First-principles data

Formula  Space group  Case  Functional  Volume [A^3/atom]
Pb2ClF5  I4mm  -  DFT (PBEsol)  24.3
ordered Cd0.25Hg0.75S0.25Te0.75  Amm2, no. 38  +1.6% biaxial strain in the (001) plane  HISS  32.5
La3YS6  P3m1, no. 156  -1% biaxial strain in the (11-20) plane  GAM  26.6
Zr8TaW  P-1, no. 2  -  vdW-DF3-opt1  21.1
PbTe2  Pnnm, no. 58  -  SevenNet-0 (machine-learned potential)  39.0
SnGeHfO6  P312  -  SOGGA11  11.4
Ba2In3Sn  Cm, no. 8  -  HSE06 hybrid DFT  33.1
ordered Hg0.5Zn0.5S  Cm, no. 8  -  Stillinger-Weber (force field)  22.3
TaIrCoAl  R3m  -3% biaxial strain in the (110) plane  MACE-MPA-0 (machine-learned potential)  13.8
Pd3In  R-3m, no. 166  -  r2SCAN meta-GGA  16.0
AuAlS2  P2/c  -  HSE06 hybrid DFT  18.8
La2CuAuZn4Sn2  Amm2, no. 38  -  r2SCAN meta-GGA  21.3
barium metatantalate  P4/mmm, no. 123  -  PET-OMat-S (machine-learned potential)  14.5
ZrCuGe  P-62m, no. 189  -  r2SCAN meta-GGA  16.2
ZnMoN2  P63/mmc  +0.75% biaxial strain in the (10-10) plane  r2SCAN meta-GGA  9.9
CaLaRu2Sn2  P4mm, no. 99  +1.5% biaxial strain in the (001) plane  DFT (PBEsol)  24.2